Calculated properties

Crystal, Space group, System, Functional, Remark, Result
Ir (iridium), "Fm-3m, #225", "(111) cleavage with Nb replacing Ir atoms at the fracture plane, Nb areal density 3.91 nm⁻², i.e. 1 per 4 in-plane primitive cells, uncharged cell, interlayer spacing 2.22 Å at the cut", DFT (r2SCAN), -, energy per unit area to pull the two half-crystals rigidly apart by 0.25 Å 0.557 J m-2; energy per unit area to pull the two half-crystals rigidly apart by 0.45 Å 1.376 J m-2; energy per unit area to pull the two half-crystals rigidly apart by 0.65 Å 2.212 J m-2; energy per unit area to pull the two half-crystals rigidly apart by 0.9 Å 3.112 J m-2; energy per unit area to pull the two half-crystals rigidly apart by 1.4 Å 4.301 J m-2; energy per unit area to pull the two half-crystals rigidly apart by 2.2 Å 5.057 J m-2
Fe (iron), "Im-3m, #229", "(100) cleavage with As replacing Fe atoms at the fracture plane, As areal density 3.22 nm⁻², i.e. 1 per 4 in-plane primitive cells, uncharged cell, interlayer spacing 1.39 Å at the cut", DFT (PBEsol), -, energy per unit area to pull the two half-crystals rigidly apart by 0.25 Å 0.365 J m-2; energy per unit area to pull the two half-crystals rigidly apart by 0.45 Å 0.971 J m-2; energy per unit area to pull the two half-crystals rigidly apart by 0.59 Å 1.459 J m-2; energy per unit area to pull the two half-crystals rigidly apart by 0.65 Å 1.672 J m-2; energy per unit area to pull the two half-crystals rigidly apart by 0.9 Å 2.514 J m-2; energy per unit area to pull the two half-crystals rigidly apart by 1.4 Å 3.697 J m-2
SiO2 (silica), "P4_12_12, #92", "mode I cleavage on (101), α-cristobalite structure, cut between atomic planes 0.43 Å apart, with O outermost on both sides", DFT (r2SCAN), -, energy per unit area to pull the two half-crystals rigidly apart by 0.15 Å 0.215 J m-2; energy per unit area to pull the two half-crystals rigidly apart by 0.3 Å 0.686 J m-2; energy per unit area to pull the two half-crystals rigidly apart by 0.45 Å 1.246 J m-2; energy per unit area to pull the two half-crystals rigidly apart by 0.6 Å 1.810 J m-2; energy per unit area to pull the two half-crystals rigidly apart by 0.8 Å 2.502 J m-2; energy per unit area to pull the two half-crystals rigidly apart by 1.05 Å 3.227 J m-2
Cu, Fm-3m, "cleavage through a sheet of Bi on Cu sites in the (111) plane, 2.01 Bi per nm² or 1 per 9 primitive cells of the plane, neutral cell, cut between atomic planes 2.06 Å apart", DFT (r2SCAN), -, unrelaxed cleavage energy at full separation 2.557 J m-2
RuO2 (ruthenium dioxide), "P4_2/mnm, #136", "mode I cleavage on (101), rutile structure, cleaved between atomic layers 0.99 Å apart, both surfaces O-terminated", DFT (r2SCAN), "alternating moments, which are left out, would lower it", energy per unit area to pull the two half-crystals rigidly apart by 1.05 Å 2.939 J m-2; energy per unit area to pull the two half-crystals rigidly apart by 1.4 Å 3.366 J m-2; energy per unit area to pull the two half-crystals rigidly apart by 1.9 Å 3.656 J m-2; energy per unit area to pull the two half-crystals rigidly apart by 2.6 Å 3.806 J m-2; energy per unit area to pull the two half-crystals rigidly apart by 3.6 Å 3.861 J m-2; unrelaxed cleavage energy at full separation 3.868 J m-2
BAs, F-43m, "cleavage on the (111) plane, cut between atomic planes 2.07 Å apart, with B outermost on one side and As on the other", DFT (r2SCAN), -, energy per unit area to pull the two half-crystals rigidly apart by 1.05 Å 2.760 J m-2; energy per unit area to pull the two half-crystals rigidly apart by 1.4 Å 3.529 J m-2; energy per unit area to pull the two half-crystals rigidly apart by 1.9 Å 4.113 J m-2; energy per unit area to pull the two half-crystals rigidly apart by 2.6 Å 4.384 J m-2; energy per unit area to pull the two half-crystals rigidly apart by 3.6 Å 4.449 J m-2
Ru (ruthenium), "P6_3/mmc, #194", "(0001) cleavage with Cd replacing Ru atoms at the fracture plane, Cd areal density 3.95 nm⁻², i.e. 1 per 4 in-plane primitive cells, uncharged cell, interlayer spacing 2.13 Å at the cut", DFT (r2SCAN), r2SCAN probably overstates the clean faces' magnetism, energy per unit area to pull the two half-crystals rigidly apart by 2.2 Å 4.362 J m-2; unrelaxed cleavage energy at full separation 4.778 J m-2
LiTaO3 (lithium tantalate), "R3c, #161", "mode I cleavage on (01-12), LiNbO3 structure, interlayer spacing of 1.03 Å at the cleavage plane before separation, one face Li-terminated and the other O-terminated", DFT (r2SCAN), -, energy per unit area to pull the two half-crystals rigidly apart by 1.4 Å 2.635 J m-2; energy per unit area to pull the two half-crystals rigidly apart by 1.9 Å 3.081 J m-2; energy per unit area to pull the two half-crystals rigidly apart by 2.6 Å 3.391 J m-2; energy per unit area to pull the two half-crystals rigidly apart by 3.6 Å 3.550 J m-2
TiN (titanium nitride), "Fm-3m, #225", "(100) cleavage with Mo replacing Ti atoms at the fracture plane, Mo sheet, 2.79 per nm² or 1 per 4 primitive cells of the plane, charge-balanced cell, separation between atomic planes 2.12 Å apart, outermost atoms Ti and N on either side", DFT (r2SCAN), -, energy per unit area to pull the two half-crystals rigidly apart by 0.25 Å 0.497 J m-2; energy per unit area to pull the two half-crystals rigidly apart by 0.37 Å 0.887 J m-2; energy per unit area to pull the two half-crystals rigidly apart by 0.45 Å 1.153 J m-2; energy per unit area to pull the two half-crystals rigidly apart by 0.65 Å 1.767 J m-2; energy per unit area to pull the two half-crystals rigidly apart by 0.9 Å 2.356 J m-2; energy per unit area to pull the two half-crystals rigidly apart by 1.4 Å 2.998 J m-2
Mg (magnesium), "P6_3/mmc, #194", "mode I cleavage on (10-10), fracture between adjacent planes of atoms initially 1.83 Å apart", DFT (r2SCAN), -, energy per unit area to pull the two half-crystals rigidly apart by 0.15 Å 0.029 J m-2; energy per unit area to pull the two half-crystals rigidly apart by 0.3 Å 0.103 J m-2; energy per unit area to pull the two half-crystals rigidly apart by 0.45 Å 0.206 J m-2; energy per unit area to pull the two half-crystals rigidly apart by 0.6 Å 0.323 J m-2; energy per unit area to pull the two half-crystals rigidly apart by 0.7 Å 0.405 J m-2; energy per unit area to pull the two half-crystals rigidly apart by 0.8 Å 0.487 J m-2
AlN (aluminum nitride), "P6_3mc, #186", "(10-10) cleavage with Si replacing Al atoms at the fracture plane, hexagonal wurtzite, silicon sheet concentration 1.62 atoms per nm² or 1 for every 4 primitive 2D cells, uncharged cell, split between atomic planes spaced 1.79 Å, each surface exposing both Al and N", DFT (r2SCAN), -, energy per unit area to pull the two half-crystals rigidly apart by 2.2 Å 4.888 J m-2; unrelaxed cleavage energy at full separation 5.254 J m-2
CoSi2 (cobalt disilicide), "Fm-3m, #225", "(111) cleavage with Si replacing Co atoms at the fracture plane, fluorite-type, Si density 2.05 per nm² = 1/4 per primitive plane cell, neutral cell, crack between atomic planes separated by 1.53 Å, Si-terminated on both surfaces", DFT (r2SCAN), -, energy per unit area to pull the two half-crystals rigidly apart by 0.25 Å 0.391 J m-2; energy per unit area to pull the two half-crystals rigidly apart by 0.45 Å 0.963 J m-2; energy per unit area to pull the two half-crystals rigidly apart by 0.65 Å 1.538 J m-2; energy per unit area to pull the two half-crystals rigidly apart by 0.9 Å 2.133 J m-2; energy per unit area to pull the two half-crystals rigidly apart by 1.4 Å 2.776 J m-2; energy per unit area to pull the two half-crystals rigidly apart by 2.2 Å 3.063 J m-2
CuAu, P4/mmm, "cleavage on the (100) plane, L10 structure, cut between atomic planes 2.01 Å apart, with Cu and Au outermost on both sides", DFT (r2SCAN), -, energy per unit area to pull the two half-crystals rigidly apart by 1.05 Å 1.526 J m-2; energy per unit area to pull the two half-crystals rigidly apart by 1.4 Å 1.905 J m-2; energy per unit area to pull the two half-crystals rigidly apart by 1.9 Å 2.238 J m-2; energy per unit area to pull the two half-crystals rigidly apart by 2.6 Å 2.460 J m-2; energy per unit area to pull the two half-crystals rigidly apart by 3.6 Å 2.559 J m-2; unrelaxed cleavage energy at full separation 2.584 J m-2